Calculations on an atomically thin sheet of ordered Sn0.75Ge0.25SSe (Pm) (2 layers) with r2SCAN+D3(BJ) yield a conduction band minimum below the vacuum level of 5.44 eV.